AsH3 adsorbed on Si(100)-(2×1), with one F on each dimer atom, coverage 0.85 per nm², intact by r2SCAN+rVV10 (remark: not checked against measurements) => adsorption energy (negative if bound) -0.28 eV
HCl on the bare InP(110) surface, coverage 0.68 per nm², intact by r2SCAN+rVV10 (remark: this method missed its lab check; at best metastable, as a reacted form is lower in r2SCAN+rVV10) => adsorption energy (negative if bound) -0.37 eV
Hf(NEt2)4 adsorbed on α-cristobalite SiO2(101) with 4.9 single silanols per nm², coverage 0.61 per nm², intact by RPBE-D3//r2SCAN+rVV10 (remark: the same calculation in r2SCAN+rVV10 missed its lab check; at best metastable, as a reacted form is lower in r2SCAN+rVV10) => adsorption energy (negative if bound) -1.06 eV
RuO2 adsorbed on Ru(0001) with a precoverage of 3.9 CO nm⁻², 1.02 nm² cell by r2SCAN+rVV10//rev-vdW-DF2 (remark: the same calculation in rev-vdW-DF2 missed its lab check on clean surfaces) => adsorption energy (negative if bound) -5.20 eV, change in adsorption energy from the clean surface (positive if weaker) 0.30 eV
Si-terminated TiSi(210) slab with SiH2I2 adsorbed (bulk axes b < c < a) by optB88-vdW//rev-vdW-DF2 (remark: the same calculation in rev-vdW-DF2 missed its lab check; some starts fell apart, so it may be short-lived) => adsorption energy (negative if bound) -2.01 eV, formation energy (against HI(g), SiH4(g) and H2(g)) -3.38 eV
MeNH2 adsorbed on bare Ir(111), coverage 0.98 per nm², intact by rev-vdW-DF2 (remark: the same calculation in r2SCAN+rVV10 missed its lab check) => adsorption energy (negative if bound) -1.48 eV
Si2H6 on clean Ge(100)-p(2×2) with buckled dimers, coverage 0.78 per nm², intact by ωB97M-V//r2SCAN+rVV10 (remark: the same calculation in r2SCAN+rVV10 missed its lab check; at best metastable, as a reacted form is lower in r2SCAN+rVV10) => adsorption energy (negative if bound) -0.66 eV
HNMe2 adsorbed on amorphous Si2N2O with 1.7 NH2, 3.4 OH and 3.4 NH per nm², coverage 0.85 per nm², intact by HSE06-D3//r2SCAN+rVV10 (remark: not checked against measurements; one small patch, and a learned potential made the glass; the surface is metastable, as it has a lower form) => adsorption energy (negative if bound) -0.79 eV
adsorbed C2H4 on Al/Ni-terminated NiAl(110) by rev-vdW-DF2 (remark: this method missed its lab check) => adsorption energy (negative if bound) -0.49 eV, formation energy (against CH4(g) and H2(g)) 1.86 eV
Cu(acac)2 on hydroxyl-terminated α-Al2O3(0001) with 15.3 nm⁻² bridging OH, coverage 0.73 per nm², intact by r2SCAN+rVV10 (remark: not checked against measurements) => adsorption energy (negative if bound) -1.94 eV
Ta(NMe2)5 adsorbed on bare β-Ga2O3(010), coverage 0.73 per nm², intact by rev-vdW-DF2//r2SCAN+rVV10 (remark: not checked against measurements; partly dissociated, with a bond stretched by over 18%; the surface is metastable, as it has a lower form; at best metastable, as a reacted form is lower in r2SCAN+rVV10) => adsorption energy (negative if bound) -2.75 eV
H2S on an initially clean (100) surface of Si0.5Ge0.5 with tilted (buckled) dimers in a p(2×2) arrangement, coverage 0.82 per nm², intact by r2SCAN+rVV10 (remark: this method missed its lab check; one random arrangement of the alloy; at best metastable, as a reacted form is lower in r2SCAN+rVV10) => adsorption energy (negative if bound) -0.99 eV